Computed values

rock-salt HfN (Fm-3m), +3% uniaxial strain along [001]
functional: SevenNet-l3i5 (machine-learned potential)
remark: without LO-TO splitting
highest zone-center phonon: 448 cm-1

antifluorite Na$_2$Se (Fm$\bar{3}$m), at 1 GPa
functional: PBEsol+SOC
electron effective mass: 0.23 m_e